When Ba₃Si₂B₆O₁₆ [No. 2] is calculated with r2SCAN, the bulk modulus is 87 GPa.

We ran r2SCAN on Zr₈Mg [No. 139] and found that its bulk modulus is 81 GPa.

We ran r2SCAN+rVV10 on La₂N₂S [No. 15] and found that its bulk modulus is 95 GPa.

When Cu₃Hf₅ [No. 123] is calculated with r2SCAN, the bulk modulus is 126 GPa.

We ran PBEsol on AlMn₃C [No. 221] and found that its bulk modulus is 239 GPa.

When AlY₂S [No. 63] is calculated with r2SCAN, the bulk modulus is 74 GPa.

We ran r2SCAN+rVV10 on Ga₂Co₃Ta [No. 164] and found that its bulk modulus is 211 GPa.

We ran r2SCAN+rVV10 on Sn₆TlAu₁₂ [No. 148] and found that its bulk modulus is 85 GPa.

When alpha-MnO₂ is calculated with r2SCAN+U, the bulk modulus is 139 GPa. Experiment gives MnO2 (phase not stated) a bulk modulus of 340 GPa (polycrystal, adiabatic, Birch-Murnaghan fit, initial density 4.31 g/cm3, shock-wave Hugoniot).

We ran r2SCAN+rVV10 on Ge8Te7S [R3m] and found that its bulk modulus is 37 GPa.

When Li2SrAg2 [P4/mmm] is calculated with r2SCAN, the bulk modulus is 30 GPa.

We ran r2SCAN on CuCd2GaSe4 [I-42m] and found that its bulk modulus is 59 GPa.

When Na2CdSnS4 [I-4] is calculated with r2SCAN, the bulk modulus is 30 GPa.

When Sc₄TeS₅ [No. 12] is calculated with r2SCAN, the bulk modulus is 52 GPa.

When Cu4MnS4 [I-42m] is calculated with r2SCAN, the bulk modulus is 82 GPa.

We ran r2SCAN on Mn6Si2B [P-62m] and found that its bulk modulus is 136 GPa.

When CoV₇ [No. 229] is calculated with r2SCAN, the bulk modulus is 181 GPa.

When A15 Ta₃Sb is calculated with r2SCAN, the bulk modulus is 199 GPa.

We ran r2SCAN on Y₄Ba₃O₉ [No. 155] and found that its bulk modulus is 109 GPa.

We ran r2SCAN on Ni₄Sr₃As₄ [No. 71] and found that its bulk modulus is 80 GPa.

We ran r2SCAN+rVV10 on Rb₃SbSe₄ [No. 62] and found that its bulk modulus is 16 GPa.

When Ir₃Zr₇ [No. 186] is calculated with r2SCAN, the bulk modulus is 123 GPa.

We ran r2SCAN+rVV10 on CaGa2Te4 [Cccm] and found that its bulk modulus is 31 GPa.

When Ca₂GeO₄ [No. 74] is calculated with r2SCAN, the bulk modulus is 126 GPa.

We ran r2SCAN on Mg4Sb2O9 [P-3c1] and found that its bulk modulus is 156 GPa.

We ran r2SCAN on K2Ca2Si2O7 [C2/m] and found that its bulk modulus is 80 GPa.

We ran r2SCAN on stannite SnCoCu₂S₄ and found that its bulk modulus is 78 GPa.

When Mn3Si [Pm-3n] is calculated with r2SCAN, the bulk modulus is 81 GPa.

When TiScN₂ [No. 123] is calculated with r2SCAN, the bulk modulus is 251 GPa.

When Zn₇Ba₂F₁₈ [No. 2] is calculated with r2SCAN, the bulk modulus is 79 GPa.

When kesterite-type ZnCu₂SiTe₄ is calculated with r2SCAN+rVV10, the bulk modulus is 60 GPa.

When Mn₃Co₂O₈ [No. 31] is calculated with r2SCAN, the bulk modulus is 172 GPa.